## PbSrHfTiO6 (Pmm2), Zr-for-Hf substitution (ZrHf), 1 in every 4 substituted
r2SCANh results
calculated widest gap near the Fermi level: 3.563 eV
calculated gap between filled and empty levels: 3.563 eV

## HfSSe (P-3m1), I-for-S substitution (IS), 1 in every 8 substituted
HSE results
calculated widest gap near the Fermi level: 1.055 eV
calculated gap between filled and empty levels: 0.000 eV

## Cu2PdSn (P2_1/m), (010) facet, 4.4 Å thick
GGA-PBEsol results
surface energy: 1.15 J/m²

## ordered Ge0.5Si0.5O2 (P-42_1m), (100) facet, 4.3 Å thick
GGA-PBE results
electron affinity: 5.39 eV

## Ge2BiSbTe5 (R3m)
r2SCAN+rVV10 results
formation energy: -0.11 eV per atom

## rocksalt ZrN (Fm-3m), (001) facet, 6.8 Å thick
GGA-PBEsol results
remark: doubtful
work function: 2.24 eV
experiment: ZrN (Fm-3m): work function = 3.9 eV

## ScInO3 (R3c)
SevenNet-l3i5 (machine-learned potential) results
remark: without LO-TO splitting
highest zone-center phonon: 595 cm⁻¹

## PdNiSi2 (Pmn2_1)
r²SCAN results
formation energy: -0.44 eV per atom

## YSeH (P-6m2), (11-20) facet, 9.5 Å thick
GGA-PBEsol results
distance between the film's outermost nuclei: 7.902 Å
shortest distance between two atoms: 2.043 Å

## In2GaP3 (P3m1), neutral interstitial P (P_i), 24-atom simulation cell, with respect to the elemental phases
GGA-PBEsol results
formation energy: 2.52 eV

## zincblende GaAs, (110) facet, 6.1 Å thick
DFT-LDA results
ionization energy: 5.23 eV
experiment: ionisation energy = 5.56 eV ((110) face)

## ordered Sn0.75Si0.25S2, nanosheet
DFT-LDA results
ionization energy: 6.74 eV

## SnSi2Ge3 (I-4m2), neutral Si vacancy defect (VSi), supercell of 30 atoms
GGA-PBE results
calculated gap between filled and empty levels: 0.000 eV

## scheelite HfGeO4
HSE03 results
calculated widest gap near the Fermi level: 5.675 eV
calculated gap between filled and empty levels: 5.675 eV

## HfSn2SiO8 (C2)
r2SCAN+rVV10 results
remark: doubtful: it includes the strain energy of another functional's geometry
energy of mixing from HfSi3O8 and HfSn3O8 in the C2 structure: 10.97 meV/atom

## HP3-SiS2
GGA-PBE results
formation energy: -0.63 eV per atom
experiment: SiS2 (Ibam): formation enthalpy = -250.6 kJ/mol (298 K)